DFT results

r²SCAN+rVV10 run on ZnGeN2(010) [Pna21] deposited on HfO2(010) [Pbca] finished: work of interfacial separation = 3.80 J/m2, minimum atom–atom distance between film and substrate = 1.79 angstrom, interface dipole (ID) = -0.32 eV
r²SCAN+rVV10 run on Ag(100) [Fm-3m] deposited on MgGeP2(001) [I-42d] finished: minimum atom–atom distance between film and substrate = 2.51 angstrom
r2SCAN meta-GGA run on crystalline V3NbC4 on amorphous Al2O3 with 2 O/nm² between them (remark: a learned potential made the glass) finished: vacuum work function of the separated metal slab = 5.248 eV, work of separation with slabs frozen at the interface geometry = 2.023 J/m2
r²SCAN with HSE06 band edges run on ZrSi on InAlP2(001) (remark: this method failed a lab check: a barrier's change between two contacts on one III–V crystal; this method failed a lab check: a barrier's change between two nitrides or other such compounds on Si or Ge) finished: n-type barrier height = 1.13 eV, p-type barrier height = 1.10 eV
r²SCAN+rVV10 with HSE06 band edges run on YF3(001) (β-YF3 structure) covered by Ir(001) finished: n-type barrier height = 4.77 eV
r²SCAN+rVV10 with HSE06 band edges run on GaN(10-10) [P63mc] covered by AlN(10-10) [P63mc] finished: valence band offset (AlN relative to GaN) = -0.85 eV, conduction band offset (AlN relative to GaN) = 1.59 eV; vs measured: the interface of AlN with GaN: valence band offset = 0.6 eV (in size, listed as GaN/AlN, c-sapphire substrate); the interface of GaN with AlN: conduction band offset = 2.1 eV (in size)
r²SCAN+rVV10 run on Fm-3m ZrO2(111) on Fm-3m LiCl(100) finished: work of interfacial separation = 0.32 J/m2, minimum atom–atom distance between film and substrate = 1.99 angstrom, interface dipole (ID) = 0.11 eV
r²SCAN+rVV10 with HSE06 band edges run on film of YRh2(110) [Fd-3m] on ZrS3(001) [P21/m] (remark: this method failed a lab check: a barrier's change between two metals on one substrate) finished: n-type barrier height = 0.28 eV, p-type barrier height = 1.69 eV
r²SCAN+rVV10 with HSE06 band edges run on MgSiAs2(100) [I-42d] covered by CaNb2O6(100) [Pbcn] finished: valence band offset (CaNb2O6 relative to MgSiAs2) = -4.30 eV, conduction band offset (CaNb2O6 relative to MgSiAs2) = -0.77 eV
r2SCAN meta-GGA run on amorphous Nb0.7Ti0.3O2.35/InGaAs2 (remark: a learned potential made the glass; this method failed its lab check) finished: volumetric mass density of the gate dielectric = 3.106 g/cm³, high-frequency dielectric constant of the insulator = 3.547
r2SCAN meta-GGA run on ScIr2 on GaN(0001) finished: energy per unit interface area = 0.96 J/m2
r²SCAN+rVV10 run on Ag2SO4(001) [Fddd] deposited on PbS(100) [Fm-3m] finished: work of interfacial separation = 0.65 J/m2, minimum atom–atom distance between film and substrate = 2.48 angstrom, interface dipole (ID) = 1.20 eV
r²SCAN+rVV10 with HSE06 band edges run on monolayer PtS2 on Td-MoTe2 (remark: this method failed a lab check: a barrier's change between two contacts, against spectra) finished: n-type barrier height = 0.704 eV, p-type barrier height = 1.946 eV
r²SCAN+rVV10 with HSE06 band edges run on Fm-3m Mg2Ge(110) on P63mc CdS(10-10) finished: valence band offset (Mg2Ge relative to CdS) = 1.45 eV, conduction band offset (Mg2Ge relative to CdS) = -0.32 eV
r²SCAN+rVV10 run on Ba4Ta2O9(10-10) [P63/m] deposited on LaLuO3(001) [Pnma] finished: work of interfacial separation = 0.70 J/m2, minimum atom–atom distance between film and substrate = 2.37 angstrom, interface dipole (ID) = -0.73 eV
r2SCAN meta-GGA run on substitutional Se at the SiO2/Si(001) interface, Si site, rough interface model, 1.69 x 10^14 cm^-2 (remark: another sort of site lies lower; energies inside the oxide are probably several eV too high; a lone dopant may differ; an idealized interface; this method failed its lab check) finished: ΔE (substituting for O in bulk SiO2, relative to the main interface site) = -0.92 eV, ΔE (substituting for Si in bulk SiO2, relative to the main interface site) = 8.00 eV
r²SCAN+rVV10 with HSE06 band edges run on MoTe2(0001) [P63/mmc] covered by MgF2(100) [P42/mnm] finished: valence band offset (MgF2 relative to MoTe2) = -5.94 eV, conduction band offset (MgF2 relative to MoTe2) = 2.48 eV
r²SCAN+rVV10 run on ScB2(10-11) [P6/mmm] deposited on Ti3InN(100) [Pm-3m] finished: work of interfacial separation = 3.39 J/m2, minimum atom–atom distance between film and substrate = 1.63 angstrom, work function difference (ScB2 minus Ti3InN) = 0.12 eV
r²SCAN+rVV10 run on BN(110) (zinc blende structure) covered by CuPd(110) finished: interlayer distance at the interface = 2.01 angstrom
r²SCAN+rVV10 run on CoSn(0001) [P6/mmm] deposited on SmSF(001) [P4/nmm] (remark: this method failed a lab check: work of separation) finished: work of interfacial separation = 1.51 J/m2
a dielectric-dependent hybrid with spin–orbit coupling run on PbHf0.5Ti0.5O3/LaAl0.5Lu0.5O3 on PbHf0.5Ti0.5O3(001) (remark: this method failed a lab check: barrier for electrons) finished: conduction band offset (LaAl0.5Lu0.5O3 relative to PbHf0.5Ti0.5O3) = 2.404 eV
r²SCAN+rVV10 run on PaAs2(101) [P4/nmm] deposited on La2GeI2(0001) [R-3m] finished: minimum atom–atom distance between film and substrate = 3.75 angstrom, interface dipole (ID) = 0.16 eV
r2SCAN meta-GGA run on interstitial chlorine impurity at the film-substrate interface of GeO2 on Ge(111), 1.79 x 10^14 cm^-2 (remark: another sort of site lies lower; a nearly equal site gives another shift; includes band bending; an idealized interface; this method failed its lab check) finished: upward shift of the GeO2 band edges relative to germanium caused by the dopant = 0.60 eV
r²SCAN+rVV10 run on Ni2Si(210) (Co2Si structure) covered by CuZn(110) finished: work of separation (WoS) = 3.20 J/m2, adhesion work (no more than twice the surface energy of the metal) = 3.20 J/m2, contact angle = 10 degrees, interlayer distance at the interface = 1.85 angstrom
HSE06 hybrid DFT run on AlGaAs2(100) [P-4m2] [zincblende (110)] covered by ZnGeAs2(110) [I-42d] (remark: not checked against measurements) finished: valence band offset (ZnGeAs2 relative to AlGaAs2) = 0.35 eV, conduction band offset (ZnGeAs2 relative to AlGaAs2) = -0.37 eV
r²SCAN+rVV10 with HSE06 band edges run on In2Se3-tet/GaSe van der Waals heterostructure (remark: this method failed a lab check: barrier for holes) finished: valence band offset (GaSe relative to In2Se3-tet) = -0.857 eV
dielectric-dependent PBE0 run on amorphous Ba0.6Ga0.4O1.2/4H-SiC (remark: a learned potential made the glass) finished: calculated energy gap of the insulator = 4.876 eV
r²SCAN+rVV10 with HSE06 band edges run on CaMoO4(001) (scheelite structure) covered by CuAu(101) finished: n-type barrier height = 0.85 eV
r²SCAN+rVV10 run on ZrN(100) [Fm-3m] deposited on YF3(010) [Pnma] (remark: this method failed a lab check: work of separation) finished: work of interfacial separation = 0.83 J/m2
r²SCAN+rVV10 run on Fm-3m TbAs(100) on P213 RuSi(100) (remark: this method failed a lab check: work of separation) finished: work of interfacial separation = 1.99 J/m2
r2SCAN meta-GGA run on amorphous Ta0.8Mg0.2O1.34N0.57/GaN (remark: a learned potential made the glass) finished: volumetric mass density of the gate dielectric = 7.204 g/cm³, high-frequency dielectric constant of the insulator = 4.694
r²SCAN+rVV10 run on Ru2Si(010) [Pnma] deposited on MgSc2S4(110) [Fd-3m] finished: minimum atom–atom distance between film and substrate = 2.29 angstrom, interface dipole (ID) = 0.44 eV